Computed values

## Ca-substituted perovskite SrTiO<sub>3</sub> (4 Ca on Sr sites per 8 formula units), one quasi-random cell, (110) film at 0% biaxial strain, space group Pm, pseudocubic axes a ≤ b, single domain at 0 K and fixed strain
LDA results
remark: the same calculation in r2SCAN+rVV10 missed its lab check; the perovskite cell's tilts and polarity may come from its cation order; for one orientation of the dopants; the cell is polar, so this may be a frozen ferroelectric's response; r2SCAN+rVV10 missed a lab check of how strain shifts anatase's soft mode; omits the quantum motion that keeps real SrTiO3 non-polar
change in out-of-plane polarization from 0 to 1 MV/cm, for the softer sign of the field: 12.46 μC cm⁻²
stored energy density at an out-of-plane field of 1 MV/cm in the softer direction: 5.34 J/cm³

## gas-phase dissociation Sn(iPr)(NMe2)⁻ → Sn(NMe2)⁻ + iPr
ωB97M-V//ωB97X-D3(BJ) results
remark: not checked against measurements
ΔE<sub>diss</sub>(0 K): 2.00 eV

## gas-phase dissociative ionization e⁻ + PH2(iPr) → PH(iPr) + H⁺ + 2 e⁻
PBE0-D3(BJ)//ωB97X-D3(BJ) results
remark: not checked against measurements
thermochemical reaction threshold ΔE(0 K): 16.94 eV

## pristine C54 TiSi<sub>2</sub>(001), surface Si atom (bonded to 2 Si and 4 Ti, and to Si of the adsorbate; 0.1 Å below the adsorbate-free surface's top heavy atom; one of 2 alike) beside intact adsorbed SiH2Cl2, adsorbate coverage of 0.64 per nm²
r2SCAN ΔSCF on r2SCAN+rVV10 geometries results
remark: its lab check passed, but had no case like this; the thin slab distorts; the surface is metastable, as it has a lower form; at best metastable, as a reacted form is lower
Si 2p3/2 core-level binding energy relative to E<sub>F</sub> (calibrated against one experimental peak): 98.97 eV
E<sub>B</sub>(Si 2p3/2) − E<sub>B</sub>(substrate Si 2p3/2): -0.01 eV
initial-state Si 2p3/2 chemical shift referenced to the substrate signal: 0.15 eV
core-hole screening contribution to the Si 2p3/2 BE shift relative to the substrate signal: -0.16 eV

## SiCl4 adsorbed on amorphous Si3N4 with 4.3 F and 4.3 NH per nm², coverage 0.86 per nm², intact
RPA+rSE@PBEsol//r2SCAN+rVV10 results
remark: not checked against measurements; one small patch, and a learned potential made the glass; the surface is metastable, as it has a lower form
E<sub>ads</sub> (negative for stable adsorption): -0.42 eV

## hexagonal palladium silicide (P-62m), Si-rich by 0.2 at.%
RPBE + transition-state theory with r2SCAN vibrations results
remark: the same calculation in r2SCAN missed its lab check on diffusion in compounds; the vibrations may not be converged with the k-points; the crystal distorts easily, so it may depend on the cell; may be far off, as the crystal is nearly unstable; a lower path may exist
lg(D<sub>⊥c</sub>/(cm²/s)) of Pd, net-transport non-tracer diffusivity, T = 100 °C: -21.7
lg(D<sub>⊥c</sub>/(cm²/s)) of Pd, net-transport non-tracer diffusivity, T = 300 °C: -16.5
lg(D<sub>⊥c</sub>/(cm²/s)) of Pd, net-transport non-tracer diffusivity, T = 400 °C: -15.0

## BN (F-43m), interstitial Ta
r2SCAN with HSE06 band edges results
remark: a lower state may be missing; not converged with the cell's size; spin-orbit coupling matters here, and is left out; less sure for a partly filled d or f shell; an unsure finite-size correction; a charge may not be stable; the host's gap may be too narrow
double donor level (+1/+2) above E<sub>v</sub>: 2.02 eV
double donor level (+1/+2) below E<sub>c</sub>: 3.77 eV

## cubic copper (Fm-3m), pair of substitutional ruthenium (replacing copper) and interstitial carbon atoms, cell with 108 lattice sites, defect–defect distance 1.84 Å, 4 bridging host atoms, C 5-fold coordinated to Cu
r2SCAN results
nearest C–Cu separation: 1.92 Å

## phosphorus at a Σ5 (001) twist grain boundary in face-centered cubic iridium, solute in place of Ir, solute density per area 1.35 nm⁻²
LAK + Landauer transport results
remark: the same calculation in r2SCAN missed its lab check on pure metals' clean boundaries; may not be converged
ΔRA relative to the clean boundary: 0.085 fΩ m²
RA product: 0.708 fΩ m²
1 − T̄ (T̄ = mean electron transmission probability): 58.5 %
Landauer–Büttiker conductance per unit area: 0.8265 ×10¹⁵ S/m²

## gaseous CoCl, name: cobalt monochloride
PBE0-D3(BJ)//ωB97X-D3(BJ) results
remark: not checked against measurements; not a one-electron transition, so may not be a spectrum's first strong band
IP_vert: 8.61 eV

## monoclinic HfO2 (P21/c), F on O's site next to interstitial H, charge -2, at a 4-fold site of O, C1 symmetry, local vibrational mode: the 3rd highest of 3
PBEsol at r2SCAN's lattice results
wave number within the harmonic approximation: 915 cm^-1

## amorphous 5:1:3 indium-gallium-zinc oxide, O atom (bonded to 2 In and 2 Zn at 1.92 to 2.61 Å), no defects, quench #3
LAK on r2SCAN geometries results
remark: such values missed their lab check; a learned potential made the glass
¹⁷O quadrupole coupling constant (C_Q): 1.79 MHz

## the gas-phase dissociative electron attachment e⁻ + FeBr(CO)4 → FeBr(CO)3⁻ + CO
ωB97M-V//ωB97X-D3(BJ) results
remark: not checked against measurements; the double hybrid and the other functionals disagree
thermochemical reaction threshold ΔE(0 K): -1.64 eV

## Σ11 (113)[1-10] symmetric tilt grain boundary in rock-salt TiN
PBEsol + Landauer transport results
remark: the same calculation in r2SCAN missed its lab check on pure metals' clean boundaries
RA product: 2.16 fΩ m²
1 − T̄ (T̄ = mean electron transmission probability): 72.7 %
Landauer–Büttiker conductance per unit area: 0.3365 ×10¹⁵ S/m²

## amorphous AlOF, reaction Al* + 3 F* + SiI4(g) → Al vacancy + AlF2I(g) + SiFI3(g) at a top Al atom (originally bonded to 4 F and 2 O), in a rebuilt form of the surface, 1.39 nm² cell
r2SCAN+rVV10 results
remark: this method missed its lab check on which materials etch; one site of one small amorphous model
overall reaction energy, normalised to the number of atoms removed: 5.33 eV

## zinc-blende AlP (F-43m), Na on Al's site, charge -2
PBEsol results
remark: its small supercell probably lowers the symmetry
on-site force constant of Na along the softest direction: 4.9 eV/Å²
middle eigenvalue of the on-site force-constant matrix of Na: 4.9 eV/Å²
on-site IFC of Na (stiffest axis): 5.1 eV/Å²

## cubic scandium trialuminide (Pm-3m), freestanding 0.46-nm-diameter nanowire oriented along the [100] direction, 4 atoms per unit cell, composition Al<sub>3</sub>Sc, T = 300 K, transport along the wire axis
PBEsol on rescaled r2SCAN geometries results
remark: not checked against measurements
Sharvin conductance: 3.06 G₀
Sharvin conductance per unit area: 1.43 ×10¹⁵ S/m²
ballistic conductance per unit area relative to bulk: 2.45
relative conductivity σ/σ<sub>bulk</sub> (constant-τ approximation, same τ for both): 1.06
G↑/(G↑ + G↓) in the ballistic limit (↑ = majority spin): 53 %

## hexagonal tantalum nitride (P-6m2), interstitial H (H<sub>i</sub>) diffusion
r2SCAN+rVV10 on rescaled r2SCAN geometries results
remark: not checked against measurements
activation energy for migration along [001] neglecting zero-point energy: 1.79 eV
diffusion barrier along [001] with r2SCAN zero-point correction: 1.68 eV

## gas-phase reaction WI6 + NH3 → WI5(NH2) + HI
PBE0-D3(BJ) results
remark: not checked against measurements
enthalpy of reaction at 298 K: 10.2 kJ/mol
ΔS<sub>rxn</sub> at 298 K and 1 bar: 26 J/(mol K)

## Sc in place of Hf at the 180° domain wall on (010) in polar orthorhombic (Pca21) Hf0.5Zr0.5O2, with the tetragonal pattern reversed and the polar layers in register, which is locally Pbca, cations ordered in planes that alternate along c, charge -1, defect at (0, 0, 0) of the non-polar parent's cell, one defect per 53 Å² of wall, wall moving with oxygen crossing the cation plane
LDA on r2SCAN+rVV10 geometries results
remark: not checked against measurements
activation energy for motion of an equal area of pristine domain wall: 0.766 eV

## borophosphosilicate glass with three B and two P to 14 Si (modelled as Si28B6P4O75), one H2O molecule
r2SCAN on r2SCAN+rVV10 geometries results
remark: not checked against measurements; the glass is a bond-switching model; in some cells a lower path may be missing
median permeation activation energy E<sub>P</sub> (5 cells, maximum along the most favorable pathway through the glass, measured from the free gas): 0.20 eV
energy barrier for diffusion along the easiest path through the glass (highest point minus lowest-energy site, median of 5 supercells): 0.84 eV

## glassy SiO<sub>2</sub> of low density, one Ne atom
r2SCAN+rVV10 results
remark: not checked against measurements; the glass is a bond-switching model
insertion energy at the most favorable site (from the gas phase, negative when bound, median across 5 cells): -0.13 eV
ZPE-corrected solution energy at the most stable site (relative to the free gas, negative if bound, median of 5 cells): -0.13 eV

## aqueous cleavage of the B-O bond of B(OH)2-OPO(OH)2 (a cluster model of borophosphosilicate glass) by HF2⁻, 1 M etchant, 3 more waters treated explicitly, associative channel
PBE0-D3(BJ)/SMD//B3LYP-D4 results
remark: this method missed its lab check; the change with temperature is unreliable
per-bond log10 TST rate (rate in s⁻¹) for 1 M etchant at T = 80 °C: 6.9

## the reaction CH2NH2* → CH2NH* + H* on Al/Rh-terminated RhAl(110)
harmonic transition-state theory on optB88-vdW//rev-vdW-DF2 results
remark: the same calculation in rev-vdW-DF2 missed its lab check on barriers
log10 of the rate constant of the forward reaction in s⁻¹ at 200 °C: 4.3
log10 of the rate constant of the forward reaction in s⁻¹ at 300 °C: 5.8
log10 of the rate constant of the forward reaction in s⁻¹ at 400 °C: 6.9
base-10 logarithm of the per-site reverse rate constant in s⁻¹ at 300 °C and unit coverages: 4.4